First-principles data

Q: What does PBEsol+DMFT give for Ti5Co4Al in P4/mmm?
A: The largest lasting moment of a d shell in the paramagnet is 0.384 μB, the largest instantaneous moment of a d shell is 1.657 μB and the mass enhancement of the quasiparticles is 1.495.

Q: What does PBEsol+DMFT give for ZrV2WN2 in P21/m?
A: The largest lasting moment of a d shell in the paramagnet is 0.203 μB, the largest instantaneous moment of a d shell is 1.848 μB and the mass enhancement of the quasiparticles is 1.200.

Task: estimate the PBEsol+DMFT result for K2MoOCl5 in I4mm.
Answer: largest lasting moment of a d shell in the paramagnet 0.932 μB and largest instantaneous moment of a d shell 1.740 μB

Task: estimate the PBEsol+DMFT result for FeTe in P63/mmc.
Answer: largest lasting moment of a d shell in the paramagnet 2.127 μB and largest instantaneous moment of a d shell 2.504 μB

Task: estimate the PBEsol+DMFT result for NbSn2PtS8 in P2/m.
Answer: largest lasting moment of a d shell in the paramagnet 0.389 μB, largest instantaneous moment of a d shell 1.685 μB and mass enhancement of the quasiparticles 1.259

Task: estimate the PBEsol+DMFT result for Ba2Rh2Zn in R-3m.
Answer: largest lasting moment of a d shell in the paramagnet 0.083 μB, largest instantaneous moment of a d shell 1.055 μB and mass enhancement of the quasiparticles 1.099

Task: estimate the PBEsol+DMFT result for MnRu2Al3 in P4/mmm.
Answer: largest lasting moment of a d shell in the paramagnet 2.732 μB and largest instantaneous moment of a d shell 3.043 μB

Q: What does PBEsol+DMFT give for Co4Ni3Ag in P2/m?
A: The largest lasting moment of a d shell in the paramagnet is 1.139 μB, the largest instantaneous moment of a d shell is 1.712 μB and the mass enhancement of the quasiparticles is 2.730.

Task: estimate the PBEsol+DMFT result for Zr2FeSi3 in P63/mmc.
Answer: largest lasting moment of a d shell in the paramagnet 0.359 μB, largest instantaneous moment of a d shell 1.711 μB and mass enhancement of the quasiparticles 1.229

Q: What does PBEsol+DMFT give for TaW2Cu in Fm-3m?
A: The largest lasting moment of a d shell in the paramagnet is 0.009 μB, the largest instantaneous moment of a d shell is 0.509 μB and the mass enhancement of the quasiparticles is 1.002.

Task: estimate the PBEsol+DMFT result for CsRbCaFeH6 in P3m1.
Answer: largest lasting moment of a d shell in the paramagnet 0.000 μB and largest instantaneous moment of a d shell 1.254 μB

Task: estimate the PBEsol+DMFT result for Na3NiO2 in P42/mnm.
Answer: largest lasting moment of a d shell in the paramagnet 1.043 μB and largest instantaneous moment of a d shell 1.197 μB